Simulation summary

Within transition-state theory on rev-vdW-DF2//r2SCAN+rVV10, the reaction Mo(PhEt)2 → C16H19Mo* + H* (by C-H scission; Mo(PhEt)2 = bis(ethylbenzene)molybdenum) at a full inhibitor layer of butanethiol (bound by BuSH → C4H9S* + ½ H2; 6.1 per nm²), less one molecule per cell, on bare W(110) (1.48 nm² cell, gas at 10 Pa) (remark: not checked against measurements; a structure isn't fully relaxed; an unconfirmed saddle; assumes that the H is carried off; the reference layer relaxed to a lower form; with estimated vibrations) is found to have a log10 of the site-normalized net reaction rate in s⁻¹ at 150 °C, with competing channels neglected of -15.5, a log10 of the site-normalized net reaction rate in s⁻¹ at 250 °C, with competing channels neglected of -13.1 and a log10 of the site-normalized net reaction rate in s⁻¹ at 350 °C, with competing channels neglected of -11.5.
The reaction Hf(OiPr)4 → Hf(OiPr)3* + OiPr* (Hf(OiPr)4 = tetraisopropoxohafnium) on amorphous HfO2 with 6.7 OH per nm² (2.39 nm² cell, gas at 10 Pa) was studied in transition-state theory on rev-vdW-DF2//r2SCAN+rVV10 (remark: this method missed its lab check on sticking probabilities; one patch of a glass that a learned potential made; other bonds change too; the product can fall back, so it assumes a further step that takes 1 s; the saddle may be that of another motion; with estimated vibrations), where its log10 of the site-normalized net reaction rate in s⁻¹ at 150 °C, with competing channels neglected equals -7.4, its log10 of the site-normalized net reaction rate in s⁻¹ at 250 °C, with competing channels neglected equals -6.1, its log10 of the site-normalized net reaction rate in s⁻¹ at 350 °C, with competing channels neglected equals -5.2 and its log10 of the site-normalized net reaction rate in s⁻¹ at 450 °C, with competing channels neglected equals -4.8.
Within transition-state theory on optB88-vdW//r2SCAN+rVV10, the reaction AlEt3 → AlEt2* + Et* (AlEt3 = triethylaluminium) at a full inhibitor layer of butanethiol (bound by BuSH → C4H9S* + ½ H2; 5.7 per nm²) on pristine Ru(0001) (cell footprint 1.57 nm², gas pressure set to 10 Pa) (remark: not checked against measurements; from a constrained structure, not a true saddle; the final products' energy is unknown; the inhibitors move aside, over an unknown barrier; with estimated vibrations) is found to have a log10 of the site-normalized net reaction rate in s⁻¹ at 150 °C, with competing channels neglected of -40.9, a log10 of the site-normalized net reaction rate in s⁻¹ at 250 °C, with competing channels neglected of -33.6 and a log10 of the site-normalized net reaction rate in s⁻¹ at 350 °C, with competing channels neglected of -28.6.
The reaction Si-H* + Ru(tmm)(CO)3 → Si-Ru(CO)3(tmm·H)* (Ru(tmm)(CO)3 = tricarbonyl(trimethylenemethane)ruthenium) at a full inhibitor layer of (dimethylamino)trimethylsilane (bound by SiMe3(NMe2) + H* → SiC3H9* + C2H7N; 3.4 per nm²) on Si(100)-(2×1) with one Si–OH and one Si–H per dimer and all Si–OH sites along the same edge of the row (cell footprint 1.18 nm², gas pressure set to 10 Pa) was studied in transition-state theory on optB88-vdW//r2SCAN+rVV10 (remark: not checked against measurements; a surface atom is drawn up, over an unknown barrier; an electron may have moved between the precursor and the surface; from a constrained structure, not a true saddle; its electronic state is in doubt; other bonds change too; the final products' energy is unknown; with estimated vibrations), where its log10 of the site-normalized net reaction rate in s⁻¹ at 150 °C, with competing channels neglected equals -66.0, its log10 of the site-normalized net reaction rate in s⁻¹ at 250 °C, with competing channels neglected equals -53.6 and its log10 of the site-normalized net reaction rate in s⁻¹ at 350 °C, with competing channels neglected equals -45.2.
The reaction MoCl5 → MoCl4* + Cl* at a full inhibitor layer of methanesulfonic acid (bound by MeSO3H → CH3SO3* + ½ H2; 5.6 per nm²), less one molecule per cell, on clean TiN(100) (cell footprint 1.78 nm², gas pressure set to 10 Pa) was studied in transition-state theory on r2SCAN+rVV10 (remark: not checked against measurements; each molecule is taken to wait as the bound ion; from a constrained structure, not a true saddle; the adsorbed precursor is ionized, so this holds only at about one per cell; the product can fall back, so it assumes a further step that takes 1 s; with estimated vibrations), where its log10 of the site-normalized net reaction rate in s⁻¹ at 250 °C, with competing channels neglected equals 0.8, its log10 of the site-normalized net reaction rate in s⁻¹ at 400 °C, with competing channels neglected equals -1.6 and its log10 of the site-normalized net reaction rate in s⁻¹ at 550 °C, with competing channels neglected equals -4.0.
The reaction Mo(MeCp)(CO)(NO)* + H2 → MoH(MeCp)(CO)(NO)* + H* (with that H on an atom that held the fragment, with further changes of bonds) on amorphous MoO3 with 4.1 OH per nm² (a model of molybdenum's native oxide), carrying the product of Mo(MeCp)(CO)2(NO) → Mo(MeCp)(CO)(NO)* + CO (cell footprint 1.46 nm², gas pressure set to 10 Pa) was studied in transition-state theory on HSE06-D3(BJ)//r2SCAN+rVV10 (remark: not checked against measurements; a spin crossing wasn't calculated; its electronic state is in doubt; one patch of a glass that a learned potential made; other bonds change too; the precursor's own reaction is doubtful; the product can fall back, so it assumes a further step that takes 1 s), where its log10 of the site-normalized net reaction rate in s⁻¹ at 150 °C, with competing channels neglected equals -8.7, its log10 of the site-normalized net reaction rate in s⁻¹ at 250 °C, with competing channels neglected equals -6.5, its log10 of the site-normalized net reaction rate in s⁻¹ at 350 °C, with competing channels neglected equals -5.3 and its log10 of the site-normalized net reaction rate in s⁻¹ at 450 °C, with competing channels neglected equals -5.8.
Within transition-state theory on optB88-vdW//r2SCAN+rVV10, the reaction O-H* + SiH2Cl2 → O-SiH2Cl* + HCl on a-Al₂O₃ (7.2 OH/nm²) (cell footprint 1.11 nm², gas pressure set to 10 Pa) (remark: r2SCAN+rVV10 missed its lab check on sticking probabilities; a lower path may exist; an adduct forms first, over the path's highest saddle; includes a surface proton's move; one patch of a glass that a learned potential made; other bonds change too; the saddle covers only part of the step; the slab has a lower form) is found to have a log10 of the site-normalized net reaction rate in s⁻¹ at 150 °C, with competing channels neglected of 3.9, a log10 of the site-normalized net reaction rate in s⁻¹ at 250 °C, with competing channels neglected of 3.2, a log10 of the site-normalized net reaction rate in s⁻¹ at 350 °C, with competing channels neglected of 2.6 and a log10 of the site-normalized net reaction rate in s⁻¹ at 450 °C, with competing channels neglected of 2.2.
Within transition-state theory on optB88-vdW//r2SCAN+rVV10, the reaction O-H* + Ru(EtCp)2 → O-Ru(EtCp)* + EtCpH (Ru(EtCp)2 = bis(ethylcyclopentadienyl)ruthenium) at a full inhibitor layer of tris(dimethylamino)(methyl)silane (bound by SiMe(NMe2)3 + H* → SiC5H15N2* + C2H7N; 1.4 per nm²), less one molecule per cell, on amorphous SiO2 with 4.1 OH per nm² (1.45 nm² cell, gas at 10 Pa) (remark: not checked against measurements; one patch of a glass that a learned potential made; the slab has a lower form; with estimated vibrations) is found to have a log10 of the site-normalized net reaction rate in s⁻¹ at 350 °C, with competing channels neglected of -6.4.
Within transition-state theory on rev-vdW-DF2//r2SCAN+rVV10, the reaction AlH3(NMe3) → AlH2(NMe3)* + H* (AlH3(NMe3) = trihydrido(trimethylamine)aluminium) at a full inhibitor layer of butanethiol (bound by BuSH → C4H9S* + ½ H2; 6.1 per nm²) on pristine Cu(111) (cell footprint 1.48 nm², gas pressure set to 10 Pa) (remark: not checked against measurements; a surface atom is drawn up, over an unknown barrier; from a constrained structure, not a true saddle; the final products' energy is unknown; with estimated vibrations) is found to have a log10 of the site-normalized net reaction rate in s⁻¹ at 150 °C, with competing channels neglected of -37.0, a log10 of the site-normalized net reaction rate in s⁻¹ at 250 °C, with competing channels neglected of -30.0 and a log10 of the site-normalized net reaction rate in s⁻¹ at 350 °C, with competing channels neglected of -25.1.
Within transition-state theory on optB88-vdW//r2SCAN+rVV10, the reaction Al(iBu)3 → C12H26Al* + H* (by C-H scission; Al(iBu)3 = triisobutylaluminium) at a full inhibitor layer of butanethiol (bound by BuSH → C4H9S* + ½ H2; 5.9 per nm²), less one molecule per cell, on pristine Mo(110) (cell footprint 1.54 nm², gas pressure set to 10 Pa) (remark: not checked against measurements; an unconfirmed saddle; assumes that the H is carried off; with estimated vibrations) is found to have a log10 of the site-normalized net reaction rate in s⁻¹ at 150 °C, with competing channels neglected of -9.4, a log10 of the site-normalized net reaction rate in s⁻¹ at 250 °C, with competing channels neglected of -8.3 and a log10 of the site-normalized net reaction rate in s⁻¹ at 350 °C, with competing channels neglected of -7.5.